Calculated properties

* WMoSi4 (P2), +0.8% biaxial strain in the (010) plane: PBEsol strain energy 2.638 meV atom⁻¹, average in-plane normal stress (+ tensile, − compressive) 4.045 GPa
* ordered Ge0.5Si0.5O2 (P21/c, no. 14), +2.25% uniaxial strain along [001], other dimensions held: PET-MAD-S 1.6+D3(BJ) (machine-learned potential) strain energy 6.145 meV atom⁻¹, tension-positive uniaxial stress 10.14 GPa
* CoPtNi3Al3 (Pm, no. 6), +2.25% shear strain between [001] and [010]: SevenNet-0 (machine-learned potential) strain energy 1.399 meV atom⁻¹, shearing stress 1.630 GPa
* ZrCuPb2 (P4/nmm, no. 129), +3.6% biaxial strain in the (001) plane: PBEsol (remark: doubtful) strain energy 20.25 meV atom⁻¹
* ordered AlAs0.5P0.5 (P-4m2, no. 115), -1% uniaxial strain along [110]: MACE-MPA-0 (machine-learned potential) strain energy 0.471 meV atom⁻¹, tension-positive uniaxial stress -0.680 GPa
* SnGe13 (Cm), -1% biaxial strain in the (010) plane: SevenNet-l3i5 (machine-learned potential) strain energy 1.440 meV atom⁻¹, average in-plane normal stress (+ tensile, − compressive) -0.947 GPa
* Au3Ag4In5 (Cm), -0.75% biaxial strain in the (010) plane: PBEsol (remark: doubtful) strain energy 0.670 meV atom⁻¹
* ordered Hf0.5Zr0.5O2 (P-4m2, no. 115), +4.5% biaxial strain in the (001) plane, other dimensions held: PBEsol strain energy 76.26 meV atom⁻¹, average in-plane normal stress (+ tensile, − compressive) 23.04 GPa
* lanthanum lutetium oxide (P3m1, no. 156), +0.8% uniaxial strain along [0001]: AM05 strain energy 0.290 meV atom⁻¹, tension-positive uniaxial stress 0.876 GPa
* Ta3AlC2 (P63/mmc, no. 194), +2% biaxial strain in the (0001) plane: PET-OMAD-S (machine-learned potential) strain energy 9.600 meV atom⁻¹, average in-plane normal stress (+ tensile, − compressive) 5.584 GPa
* hexagonal diamond silicon (P63/mmc, no. 194), +0.8% uniaxial strain along [0001]: modified Tersoff (force field) strain energy 0.751 meV atom⁻¹, tension-positive uniaxial stress 1.510 GPa
* ZnSiO3 (R32), +1.2% uniaxial strain along [0001]: LDA strain energy 1.567 meV atom⁻¹, tension-positive uniaxial stress 4.811 GPa
* L10 iron platinum (P4/mmm, no. 123), -1.6% biaxial strain in the (001) plane: SevenNet-0 (machine-learned potential) strain energy 6.088 meV atom⁻¹, average in-plane normal stress (+ tensile, − compressive) -4.602 GPa
* HfTaC2 (P-4m2, no. 115), -2% biaxial strain in the (100) plane: PET-OMat-S (machine-learned potential) strain energy 9.725 meV atom⁻¹, average in-plane normal stress (+ tensile, − compressive) -4.972 GPa
* MgGeN2 (P3m1), -1.6% uniaxial strain along [0001]: PW91 strain energy 2.424 meV atom⁻¹, tension-positive uniaxial stress -3.790 GPa
* CdI2-type magnesium bromide, +0.5% biaxial strain in the (0001) plane: LDA strain energy 0.288 meV atom⁻¹, average in-plane normal stress (+ tensile, − compressive) 0.365 GPa
* KSn3P3 (Pnma, no. 62), -1.2% uniaxial strain along [010]: PET-MAD-S 1.6 (machine-learned potential) strain energy 0.911 meV atom⁻¹, tension-positive uniaxial stress -0.844 GPa
* ordered Mg0.5Zn0.5O (R-3m, no. 166), -1.2% biaxial strain in the (0001) plane: PBEsol strain energy 3.379 meV atom⁻¹, average in-plane normal stress (+ tensile, − compressive) -4.515 GPa
* LiAg3Ir2O6 (C2/m, no. 12), -1% uniaxial strain along [010]: MACE-MPA-0 (machine-learned potential) strain energy 0.360 meV atom⁻¹, tension-positive uniaxial stress -0.864 GPa
* NaLiMg2F6 (Amm2), -2% biaxial strain in the (100) plane: PET-OMat-S (machine-learned potential) strain energy 3.594 meV atom⁻¹, average in-plane normal stress (+ tensile, − compressive) -2.748 GPa
* InGa3Al2N6 (Cm, no. 8), +1% biaxial strain in the (001) plane: PBEsol strain energy 2.721 meV atom⁻¹, average in-plane normal stress (+ tensile, − compressive) 3.815 GPa
* GaAl6N7 (R3m, no. 160), -3% biaxial strain in the (0001) plane: PET-OMAD-S+D3(BJ) (machine-learned potential) strain energy 29.41 meV atom⁻¹, average in-plane normal stress (+ tensile, − compressive) -15.68 GPa
* AgCu5Sn2 (Pmm2), -1.6% biaxial strain in the (001) plane: PBEsol (remark: doubtful: the k-mesh, or the interpolation on it, may be too coarse) strain energy 3.063 meV atom⁻¹
* Ba2SrTi3O9 (P-3m1, no. 164), -2% uniaxial strain along [11-20]: rigid-ion Morse (force field) strain energy 3.938 meV atom⁻¹, tension-positive uniaxial stress -5.106 GPa
* Ni2CuSn (R3m, no. 160), -1% biaxial strain in the (0001) plane: SevenNet-0 (machine-learned potential) strain energy 1.355 meV atom⁻¹, average in-plane normal stress (+ tensile, − compressive) -1.659 GPa
* MgCdF4 (Cmmm), +3% biaxial strain in the (010) plane: PBE strain energy 14.56 meV atom⁻¹, average in-plane normal stress (+ tensile, − compressive) 5.796 GPa
* stumpflite (PtSb), +2% biaxial strain in the (0001) plane: PET-OMAD-S (machine-learned potential) strain energy 9.581 meV atom⁻¹, average in-plane normal stress (+ tensile, − compressive) 3.708 GPa
* Sn2GeSiO8 (Cmmm, no. 65), -1% biaxial strain in the (010) plane: PBEsol strain energy 4.806 meV atom⁻¹, average in-plane normal stress (+ tensile, − compressive) -7.078 GPa
* KBiZr2O6 (Pmm2, no. 25), +1.2% uniaxial strain along [010]: PBE strain energy 0.945 meV atom⁻¹, tension-positive uniaxial stress 1.822 GPa
* Pb6OTe5 (C2/m, no. 12), +1.2% biaxial strain in the (001) plane: GFN1-xTB (tight binding) strain energy 4.219 meV atom⁻¹, average in-plane normal stress (+ tensile, − compressive) 2.108 GPa
* Sc3Ga5BAl3N12 (P31m, no. 157), -3% biaxial strain in the (10-10) plane, other dimensions held: PBEsol strain energy 28.69 meV atom⁻¹, average in-plane normal stress (+ tensile, − compressive) -14.31 GPa
* FeRu (Pm-3m, no. 221), -1% biaxial strain in the (001) plane: CHGNet 0.3.0 (machine-learned potential) strain energy -0.197 meV atom⁻¹, average in-plane normal stress (+ tensile, − compressive) 0.198 GPa